MnNbO$_{8}$P$_{2}$ (P2$_{1}$/m); r²SCAN+U; avg. spin mag. moment per Mn (own + induced) 5 μB; avg. spin mag. moment per Nb (own + induced) 1 μB
EuCu2SiS4 (I-42m); r²SCAN+U; avg. spin mag. moment per Eu (own + induced) 6.99 μB
B$_{2}$Co$_{3}$Sm (P6/mmm); r2SCAN (remark: With all its spins parallel, the crystal lies 20 meV per spin above this order in r2SCAN, which is far less than in the model. So its spins don't follow the model, and none of these values can be relied on); avg. spin mag. moment per Co (own + induced) 0.44 μB
AcMnAsO6 (P312); r²SCAN+U; avg. spin mag. moment per Mn (own + induced) 3 μB